(10-10) cleavage through a layer of substitutional Sb on N sites in aluminum nitride (P6_3mc, no. 186) (wurtzite-type, Sb sheet concentration 1.62 nm⁻², i.e. 1 per 4 (1×1) cells of the plane, no net charge, interplanar gap of 1.79 Å at the cut, each half ending in Al and N, Sb inside the crystal prior to cleavage) was studied in r2SCAN, where its QTAIM atomic charge q(Sb) equals -2.10 e, its minimum Sb-Al distance equals 2.365 angstrom and its out-of-plane expansion at the sheet equals 0.21 angstrom.
An H atom (neighbours Zn at 1.58 Å (which has 3 O), Ga at 1.79 Å (4 O); nearest O at 2.34 and 2.59 Å) at an O vacancy holding one H (charge 0; as H on metal; the missing O was bonded to 1 Ga and 3 Zn; nearest metals Zn at 1.8 Å, Ga at 1.9 Å, Zn at 1.9 Å, Zn at 2.0 Å and Zn at 3.7 Å) in amorphous GaZnO_x (Ga/Zn = 1/1) was studied in r2SCAN (remark: not checked against measurements; a learned potential made the glass; it may ionize in a larger cell; this form is never the stable one in HSE06), where its isotropic hyperfine constant A_iso of ¹H equals 97 MHz, its smallest-magnitude principal value of the ¹H hyperfine tensor equals 92.0 MHz, its ¹H hyperfine interaction along the principal axis of second-strongest coupling equals 93.0 MHz and its largest-magnitude principal value of the ¹H hyperfine tensor equals 106 MHz.
Within HSE06, Ag_B in c-boron arsenide is found to have a PL band width W(300 K) for electron capture by the 0 state of 0.24 eV.
Within r2SCAN, Mg solute at the bcc Mo Σ13 (510)[001] STGB (solute in place of Mo, solute density per area 1.32 nm⁻²) is found to have a minimum Mg-Mo distance of 3.00 angstrom, a Mg solute Bader net charge of 1.56 e and a segregation-induced normal expansion of the grain boundary, relative to the undecorated boundary of 0.06 angstrom.
AlCl3 adsorbed on Al-terminated NiAl(100) was studied in detailed balance with unit sticking on RPBE//rev-vdW-DF2 (remark: the same calculation in rev-vdW-DF2 missed its lab check on binding energies), where its log10(k_des/s⁻¹) at 200 °C equals -2.9, its log10(k_des/s⁻¹) at 300 °C equals 0.4 and its log10(k_des/s⁻¹) at 400 °C equals 2.7.
Within HSE06, a Si vacancy near the Al2O3/4H-SiC(0001) interface (Si-face (0001) 4H-SiC/Al2O3 interface 1, 0.8 Å into the 4H-SiC, 3C+1O coordination) (remark: one site in one model; the defect moves or rebonds away from this site; includes a wider rearrangement of the stack; not converged with the cell's size; this method missed its lab check) is found to have a U_eff = E(q+1) + E(q−1) − 2E(q) at q = -3 of 0.63 eV.
Within optB88-vdW//rev-vdW-DF2, the reaction MoO2Br2* → MoOBr2* + O* on Si-terminated Mo3Si(110) precovered with 8.9 Si per nm² (1.35 nm² cell) (remark: the same calculation in rev-vdW-DF2 missed its lab check on clean surfaces' barriers) is found to have an activation energy from the adsorbed reactant of 0.28 eV, an E_TS relative to the gas-phase reactant of -2.45 eV and an E_TS(covered) − E_TS(clean), both relative to the gas phase of 0.14 eV.
Within r²SCAN+rVV10, one Br atom on freestanding h-BN monolayer with a 4-atom nanopore (one B and its 3 nearest neighbours missing) (at the penetration transition state) (remark: bonds of the sheet break open) is found to have a distance from the centre plane of the sheet of 0.01 angstrom, an atoms-in-molecules (Bader) charge of the bromine atom of -0.65 e, a magnetic moment in the PAW sphere of Br of 0.00 Bohr magnetons, a shortest distance between the guest Br and the B atoms of the sheet of 1.92 angstrom, a maximum atomic displacement Δr_max within the membrane of 0.46 angstrom and a ΔE_def of the membrane of 2.83 eV.
SiF3CH3(ads) on HfSi(210) (Si-term., b < c < a) was studied in detailed balance with unit sticking on r²SCAN+rVV10//rev-vdW-DF2 (remark: the same calculation in rev-vdW-DF2 missed its lab check on binding energies), where its log10(k_des/s⁻¹) at 200 °C equals 9.3, its log10(k_des/s⁻¹) at 300 °C equals 10.4 and its log10(k_des/s⁻¹) at 400 °C equals 11.1.
Within PBEsol, a cluster of 3 Ru atoms on Si(100)-(2×1) whose dimers each bear one OH group and one H atom, with the OH groups confined to one side of the row (lowest-energy structure found, surface reactions included) (remark: the same calculation in r2SCAN+rVV10 missed its lab check; may include a change of the surface itself; an atom lies within the surface; the lowest form lies wholly beneath the top layer; it reacts with the surface, and a lower structure may well be missing) is found to have an energy released per atom when isolated adatoms aggregate into the cluster (positive if exothermic) of 0.51 eV and a formation energy per atom relative to the bulk metal of 0.42 eV.
The reaction Zr(PMe3)* + 4 F* → Zr vacancy + ZrF4(PMe3)(g) at a top Zr atom (originally bonded to 6 F) on glassy ZrF4 (1.39 nm² supercell) was studied in r²SCAN+rVV10 (remark: not checked against measurements; one site of one small amorphous model), where its desorption energy (E_des) of the etch product equals 3.56 eV.
Within r2SCAN, an O atom (bonded to 3 In and 1 Zn; 2.82 Å from the defect) at an O vacancy with one H 4.2 Å away (charge -1; as H on metal; the missing O was bonded to 1 In and 2 Ga; the metals nearest to the vacant site are Zn at 1.7 Å, In at 1.8 Å, In at 2.3 Å, In at 2.4 Å and Ga at 3.5 Å) in amorphous In-Ga-Zn-O (In:Ga:Zn = 4:1:1) (remark: such values missed their lab check; a learned potential made the glass; metals trap two of the electrons, and in HSE06 such forms are almost never as stable as charge +1) is found to have a ¹⁷O QCC (C_Q) of 3.92 MHz and a quadrupolar asymmetry of 0.65.
Rh(cyclo[CCHCHCHCH])(CO)2 adsorbed on Rh(100) was studied in r²SCAN+rVV10//rev-vdW-DF2 (remark: the same calculation in rev-vdW-DF2 missed its lab check; an adsorbate's ring lies on the surface, and has nearly left its metal), where its formation energy (reference phases: Rh(s), CH4(g), H2O(g), H2(g)) equals 6.68 eV.
AlH(CH3)2 adsorbed on Al-terminated θ-CuAl2(001) precovered with 2.2 Me-amd per nm² (1.83 nm² cell, Me-amd: N,N'-dimethylacetamidinate) was studied in rev-vdW-DF2 (remark: the layer has a lower arrangement that the search missed), where its shortest bond from adsorbate Al to surface Al equals 2.78 angstrom, its nearest surface Al distance from adsorbate H equals 1.78 angstrom, its Al-C bond length of the adsorbed species equals 2.00 angstrom and its Al-H bond length of the adsorbed species equals 1.74 angstrom.
The recoil ejection of HfCl from the surface of chlorine-modified monoclinic HfO2(-111) (formerly bare, O substituted by 2 Cl, 0.8 per nm²) (outward-normal kick to the whole HfCl group incl. shared ligands, 5 Hf-O, 1 Hf-Cl and 1 Cl-Hf bonds to the surface, Hf 1.77 Å below the highest atom, 1.31 nm² cell, 0 K, one trajectory, 19.6 eV recoil, departing fragment = kicked atoms plus ligands that stayed on them, minus any that broke away) was studied in r²SCAN molecular dynamics (remark: may be off, as the trajectory didn't conserve energy well), where its largest surface-ward force on the departing fragment equals 7.30 eV/Å and its rise of the departing fragment at the greatest force equals 2.70 angstrom.
Within r2SCAN, La diffusing by the vacancy mechanism in titanium silicon carbide (P6_3/mmc, no. 194) (occupying the Si lattice site, associated with a missing Si atom) is found to have a Bader charge of La in the lowest-energy configuration of 0.17 e, a La magnetic moment in the lowest-energy configuration of 0 Bohr magnetons, a ΔV_rel (ground state) of 13.8 Å3, a shortest La–Ti interatomic distance in the most stable configuration of 2.52 angstrom and a shortest La–Si interatomic distance in the most stable configuration of 3.03 angstrom.
Within HSE06, an Al_Hf-N_O pair in ordered Hf0.5Zr0.5O2 (Pc, no. 7) (polar orthorhombic phase, Hf and Zr in alternate (001) planes, charge +1, spin 1/2, on the O site with 2 Hf and 1 Zr at a mean 2.11 Å, about C1 symmetry, nucleus: O with 1 Al at 1.92 Å and 2 Zr at 2.05 to 2.14 Å, 2.66 Å from the atom with the most spin) is found to have a p contribution to the site's PAW-sphere spin magnetisation of 0.014 electrons.
Within HSE06, an Al atom (bonded to 4 O at 1.75 to 1.91 Å; 3.1 Å from the defect's centre; 1.8 Å into the amorphous Al2O3 from the interface) at an O vacancy with added 2 H (charge +4; 2.0 Å into the amorphous Al2O3 from the interface) in a stack of amorphous Al2O3 film on amorphous SiO2 (remark: one small model of the interface; includes a wider rearrangement of the stack; an unsure alignment; atoms move off their sites; the passivant doesn't stay bonded at the defect) is found to have a net charge on Al from ground-state IAO population analysis of 1.38 e.
Within optB88-vdW//rev-vdW-DF2, SiCl4 adsorbed on Si-terminated MnP-type RhSi(011) (axes b < a < c) precovered with 10.1 F per nm² (1.58 nm² cell) (remark: the same calculation in rev-vdW-DF2 missed its lab check on clean surfaces; the surface itself rearranges; the layer rearranges into a lower form than its reference; the layer has a lower arrangement that the search missed; may include a further rebuilding of the surface) is found to have an adsorbate binding energy (negative = attractive) of -0.64 eV and a weakening of adsorption relative to the clean surface (positive if weaker) of -0.08 eV.
Within PBEsol on r²SCAN geometries, the recoil ejection of Si from the surface of reconstructed bare β-Si3N4(0001) (Si atom held by 3 Si-N bonds to the surface, 0.66 Å below the outermost atom, recoil direction 25° from the outward normal with random open azimuth, 1.50 nm² cell, 0 K) (remark: not checked against measurements) is found to have an unrelaxed removal energy of neutral Si (all atoms fixed) of 13.82 eV.
A Zr atom (in C9H17N2Zr; bonded to 2 N and 5 C, and to 2 O of the surface) of the adsorbed product of the step ZrCp(NMe2)3 → Zr(C5H5)(NMe2)2* + NMe2* on unfunctionalized (10-10) face of ZnO in the wurtzite structure (surface coverage 0.75 nm⁻²) was studied in r²SCAN+rVV10 (remark: the product may have lower forms), where its Zr–N bond length equals 2.30 angstrom, its minimum Zr–C bond length equals 2.54 angstrom, its maximum bond distance r_max(Zr–C) equals 2.56 angstrom, its distance from adsorbate Zr to the bonded surface O atom equals 2.09 angstrom and its Δz above the uppermost heavy atom of the adsorbate-free surface equals 1.6 angstrom.
zirconium disulfide (P-3m1, no. 164) (1T, (0001)[1-100] shear, other stresses relaxed) was studied in r²SCAN+rVV10 (remark: the indices depend on the axes' setting, which may be turned 180° about c from the usual one), where its true (Cauchy) shear stress when sheared by 1.4% equals 0.13 GPa, its true (Cauchy) shear stress when sheared by 3.5% equals 0.28 GPa, its true (Cauchy) shear stress when sheared by 7% equals 0.42 GPa, its true (Cauchy) shear stress when sheared by 8.8% equals 0.44 GPa, its true (Cauchy) shear stress when sheared by 10.5% equals 0.44 GPa and its true (Cauchy) shear stress when sheared by 14% equals 0.35 GPa.
Within LAK on r²SCAN geometries, an In atom (bonded to 6 O at 2.10 to 2.58 Å) in amorphous In-Ga-Zn-O (In:Ga:Zn = 2:1:3) (quenched, defect-free, sample ID 6) (remark: such values missed their lab check, which had only other elements; a learned potential made the glass) is found to have a ¹¹⁵In quadrupolar coupling constant C_Q of 181 MHz.
GaAs (space group F-43m) doped with 6.9×10²⁰ cm⁻³ P occupying 3.12% of the As sublattice (neutral dopants in a periodic supercell, undoped r2SCAN lattice parameters, without SOC) was studied in HSE06 on r²SCAN geometries (remark: not checked against measurements), where its number of free carriers per dopant atom in the host bands equals 0.00, its calculated E_g (undoped host) equals 1.304 eV and its calculated gap between occupied and unoccupied bands of the doped supercell at the sampled k-points equals 1.313 eV.